{"formula": "rhombohedral HoCu₃S₃", "sg": "R3̄, rhombohedral", "xc": "r2SCAN+rVV10", "ΔH_f [eV per atom]": -1.0}
{"formula": "YRuAsO", "sg": "P4/nmm", "xc": "r2SCAN meta-GGA", "ΔH_f [eV per atom]": -2.1}